Random substitution of silicon by boron in MoSi2 (space group I4/mmm) (18% of Si sites, equivalent to 12.2 per 100 total lattice sites) was studied in DFT (PBEsol), where its shortest distance from B to the nearest B equals 1.78 Å, its shortest distance from B to the nearest Mo equals 2.17 Å, its shortest distance from B to the nearest Si equals 2.10 Å, its shortest distance from Mo to the nearest Mo equals 2.91 Å, its shortest distance from Mo to the nearest Si equals 2.44 Å and its shortest distance from Si to the nearest Si equals 2.48 Å.

Within DFT (PBEsol), B atoms dispersed at random in the lattice interstices of Mo (space group Im-3m) (12.0 defects per 100 lattice sites) is found to have a shortest distance from B to the nearest B of 1.75 Å, a shortest distance from B to the nearest Mo of 1.99 Å and a shortest distance from Mo to the nearest Mo of 2.39 Å.